Simulation summary

At the r²SCAN+rVV10 level, the band of the O-H stretch of hydrogen-bonded OH bonded to Ge (the higher in wavenumber of 2 such; one mode per cell) at the reacting site before the step Ge-O-H* + HfCl4 → Ge-O-HfCl3* + HCl (earlier: GeCl4 binds at O-H and loses Cl as HCl, then H2O replaces the grafted group's Cl with OH, releasing HCl (three times)) on hydroxylated α-cristobalite SiO₂(101) (single silanols, 4.9 OH/nm²) (cell area 1.6 nm²) shows a mean length of the bonds involved in the stretch of 0.978 angstrom, a Cartesian IFC between the bonded atoms in the bond direction of 42.7 eV/Å² and a HB length (H...O) of 1.90 angstrom. At the rev-vdW-DF2 level, the band of the antisymmetric C-H stretch of CH3 bonded to Si (the 2nd highest in wavenumber of 3 such; 2 modes per cell) at the reacting site after the step SiMe3(NMe2) → SiMe3* + NMe2* on bare GaN(10-10) (1.0 nm² cell) (remark: the product may have lower forms) shows a mean length of the bonds involved in the stretch of 1.103 angstrom. At the r²SCAN+rVV10 level, the band of the Al-O stretch of OH bonded to two Al and Hf (mixed with the Al-O stretch of OH bonded to two Al; one mode per cell) at the reacting site after the step O-H* + O-Hf(OH)3* → (O)2Hf(OH)2* + H2O (earlier: HfCl4 binds at O-H and loses Cl as HCl, then H2O replaces the grafted group's Cl with OH, releasing HCl (three times)) on hydroxyl-covered (0001) face of alpha-Al₂O₃ with 15.3 bridged OH groups/nm² (cell area 1.4 nm²) (remark: the product may have lower forms) shows a mean length of the bonds involved in the stretch of 1.839 angstrom and a Cartesian IFC between the bonded atoms in the bond direction of 8.8 eV/Å². At the rev-vdW-DF2 level, the band of the antisymmetric B-H stretch of BH2 bonded to two Ge (one mode per cell) at the reacting site after the step B2H6(g) → BH3* + BH3(g) (at the two atoms of one dimer (bare Ge and bare Ge)) on Ge(001)-(2×1):H surface (termination intact outside the sites involved) (cell area 2.6 nm²) (remark: the product may have lower forms) shows a mean length of the bonds involved in the stretch of 1.204 angstrom. According to rev-vdW-DF2, the band of the C-H stretch of CH bonded to two C and Pt (the lower in wavenumber of 2 such; one mode per cell) at the reacting site after the step Pt(MeCp)Me3 → Pt(MeCp)Me2* + Me* on p(2×2)-O on Ru(0001) at a quarter monolayer in hcp hollows (cell area 1.0 nm²) (remark: the product may have lower forms) has a mean length of the bonds involved in the stretch of 1.103 angstrom. According to rev-vdW-DF2, the band of the O-H stretch of OH bonded to Ga and In (one mode per cell) at the reacting site before the step O-SiH2(NEt2)* + H2O → O-SiH2(OH)* + HNEt2 (earlier: SiH2(NEt2)2 binds at O-H and loses NEt2 as HNEt2) on amorphous InGaZnO4 with 6.9 OH per nm² (1.2 nm² cell) (remark: one small patch, and a learned potential made the glass) has a mean length of the bonds involved in the stretch of 0.973 angstrom. At the GGA-PBEsol level, the band of the Mo-Cl stretch of Cl bonded to Ir and Mo (one mode per cell) at the reacting site after the step MoO2Cl2 → MoOCl2* + O* on clean Ir(111) (cell area 1.0 nm²) (remark: the product may have lower forms) shows a mean length of the bonds involved in the stretch of 2.317 angstrom. According to r²SCAN+rVV10, the band of the Si-H stretch of SiH bonded to Ge and two Si (one mode per cell) beside the reacting site before the step GeH4(g) → GeH3* + H* (at two bonded surface atoms (bare Ge and bare Ge)) on otherwise H-covered Si(110) (1.3 nm² cell) has a mean length of the bonds involved in the stretch of 1.497 angstrom and a Cartesian IFC between the bonded atoms in the bond direction of 15.6 eV/Å². According to GGA-PBEsol, the band of the antisymmetric N-C stretch of CH3 bonded to N (3 modes per cell) at the reacting site after the step N-H* + Hf(NMe2)4 → N-Hf(NMe2)3* + HNMe2 on β-Si₃N₄(101̄0) (NH₂: 4.5 nm⁻², NH: 4.5 nm⁻²) (cell area 1.3 nm²) (remark: the product may have lower forms) has a mean length of the bonds involved in the stretch of 1.441 angstrom. According to rev-vdW-DF2, the band of the C-C stretch of C bonded to three C and Ru (mixed with the antisymmetric deformation of CH3 bonded to C; one mode per cell) at the reacting site after the step Ru(dmbd)(CO)3 → Ru(dmbd)(CO)2* + CO* (dmbd = 2,3-dimethylbutadiene) on clean Mo(110) (cell area 1.1 nm²) (remark: the product may have lower forms) has a mean length of the bonds involved in the stretch of 1.440 angstrom. At the GGA-PBEsol level, the band of the antisymmetric Hf-O stretch of OH bonded to two Hf (mixed with the symmetric Hf-O stretch of OH bonded to two Hf; 2 modes per cell) at the reacting site before the step O-H* + HfCl4 → O-HfCl3* + HCl on hydroxylated monoclinic HfO2(001), with 7.6 bridging OH per nm² (1.1 nm² cell) shows a mean length of the bonds involved in the stretch of 2.148 angstrom. At the r²SCAN+rVV10 level, the band of the antisymmetric Ti-O stretch of O bonded to Si and three Ti (2 modes per cell) at the reacting site after the step O-H* + SiMe3(NMe2) → O-SiMe3* + HNMe2 on O-terminated TiN(111) (a full O layer at the next N sites) with H on 1/3 of the O atoms (cell area 0.9 nm²) (remark: an idealized termination; the product may have lower forms) shows a mean length of the bonds involved in the stretch of 2.167 angstrom and a Cartesian IFC between the bonded atoms in the bond direction of 1.5 eV/Å². According to r²SCAN+rVV10, the band of the Mo-O stretch of O bonded to Mo and W (mixed with the W-O stretch of O bonded to Mo and W; one mode per cell) at the reacting site after the step MoO2Cl2 → MoO2Cl* + Cl* on clean W(110) (cell area 1.1 nm²) (remark: the product may have lower forms) has a mean length of the bonds involved in the stretch of 1.877 angstrom, a Cartesian IFC between the bonded atoms in the bond direction of 14.8 eV/Å² and a relative weight of the specified vibration in the band of 62 %. At the r²SCAN+rVV10 level, the band of the Sn-Cl stretch of Cl bonded to Sn (one mode per cell) at the reacting site after the step MoO2Cl2 → MoO2Cl* + Cl* on bare (110) surface of rutile SnO₂ (cell area 1.3 nm²) (remark: the product may have lower forms) shows a mean length of the bonds involved in the stretch of 2.354 angstrom and a Cartesian IFC between the bonded atoms in the bond direction of 10.4 eV/Å². According to r²SCAN+rVV10, the band of the S-H stretch of weakly hydrogen-bonded SH bonded to three Zn (one mode per cell) at the reacting site before the step S-H* + HfCl4 → S-HfCl3* + HCl on zinc-blende ZnS(110), with one H2S for each top Zn, a third of them split into SH and H (1.2 nm² cell) has a mean length of the bonds involved in the stretch of 1.351 angstrom, a Cartesian IFC between the bonded atoms in the bond direction of 23.2 eV/Å² and a HB length (H...S) of 2.73 angstrom. According to rev-vdW-DF2, the band of the C-C stretch of CH3 bonded to C (mixed with the N-C stretch of CH2 bonded to C and N; rock of CH3 bonded to C; the lower in wavenumber of 2 such; 3 modes per cell) at the reacting site after the step N-H* + Hf(NEtMe)4 → N-Hf(NEtMe)3* + HNEtMe on AlN(10-10), with one NH2 on each top Al and one H on each top N (0.9 nm² cell) (remark: the product may have lower forms) has a mean length of the bonds involved in the stretch of 1.532 angstrom.